Calculated properties

Fm-3m Co2FeSi(110) on P6222 NbSi2(10-10) | r2SCAN+rVV10 | work of separation: 3.54 J/m² | shortest distance across: 2.24 Å | contact potential: 0.579 eV
film of YCu5(11-21) on WSi2(101) | r2SCAN+rVV10 | work of separation: 3.26 J/m² | shortest distance across: 2.28 Å | contact potential: -1.15 eV
film of KZnF3(100) on Sr3V2O8(0001) | r2SCAN+rVV10 | work of separation: 1.00 J/m² | shortest distance across: 1.98 Å | interface dipole: 2.07 eV
film of cubic GeTe(100) on InSe(0001) [P-6m2], lattice match 2 | r2SCAN+rVV10 | work of separation: 0.284 J/m² | shortest distance across: 3.54 Å | interface dipole: -0.108 eV
film of Ir3Ge7(100) on Mg2NF(001) | r2SCAN+rVV10 (remark: this method failed a lab check: work of separation) | work of separation: 1.12 J/m²
film of TiAl(101) on LaGa2(0001) | r2SCAN+rVV10 | work of separation: 2.71 J/m² | shortest distance across: 2.52 Å | contact potential: 0.108 eV
film of PbTe(100) on LiF(100) | r2SCAN+rVV10 | work of separation: 0.269 J/m² | shortest distance across: 3.32 Å | interface dipole: 0.349 eV
I4/m Zr5Te4(110) on I4/mcm Cr5B3(001) | r2SCAN+rVV10 | work of separation: 2.47 J/m² | shortest distance across: 2.50 Å | contact potential: -0.839 eV
film of Sn(110) on ZrSi2(021), lattice match 3 | r2SCAN+rVV10 | work of separation: 1.51 J/m² | shortest distance across: 2.57 Å | contact potential: -0.351 eV
film of BaWO4(001) on Mg3P2(100) | r2SCAN+rVV10 | work of separation: 0.594 J/m² | shortest distance across: 1.99 Å | interface dipole: -0.552 eV
film of OsSi(110) on GaP(110) | r2SCAN+rVV10 | work of separation: 1.99 J/m² | shortest distance across: 2.10 Å | interface dipole: 0.787 eV
film of MoN(11-20) on Au(111), lattice match 2 | r2SCAN+rVV10 | work of separation: 2.25 J/m² | shortest distance across: 2.53 Å | contact potential: -1.10 eV
film of Cs2PbCl6(111) on Ag2GeS3(100) | r2SCAN+rVV10 | work of separation: 0.220 J/m² | shortest distance across: 3.08 Å | interface dipole: -0.274 eV
stack of two NaI(H2O)2 monolayers | r2SCAN+rVV10 | work of separation: 0.349 J/m² | shear stiffness: 16.9 GPa/nm | gap between the layers' outermost nuclei: 2.01 Å
Pm-3m ScRh3(111) on P63/m Ca5P3O12F(0001) | r2SCAN+rVV10 (remark: this method failed a lab check: work of separation) | work of separation: 1.21 J/m²
film of SiB3(110) on KLaO2(0001) | r2SCAN+rVV10 | work of separation: 0.235 J/m² | shortest distance across: 3.02 Å | interface dipole: 2.00 eV